Task: estimate the r2SCAN result for Si on Ga's site next to a vacancy of In in InGaZnO4 (space group P2/m) (with its cations ordered, on the In site with 6 O neighbours at a mean 2.19 Å, net spin 1 μB at charge -1 and 0 μB at charge -2) (remark: such values missed their lab check).
Answer: effective phonon energy ħΩ in charge state -1, along the -1/-2 configuration coordinate 27 meV, energy released on relaxing charge state -2 from the equilibrium geometry of charge state -1 to its own 0.40 eV, S (q = -2, from the q = -1 geometry) 7.9, effective phonon energy ħΩ in charge state -2, along the -1/-2 configuration coordinate 32 meV and spectral width of the emission at T = 0 K (e⁻ capture, initial q = -1) 0.36 eV